[DFT (r2SCAN)] Mo3Mn3Ir3SiGe2 in Imm2 (remark: doubtful): magnetic moment = 0.52 Bohr magnetons per atom
[PBEsol+SOC] Rb4RuO4 in C2/m: magnetic moment = 0.22 Bohr magnetons per atom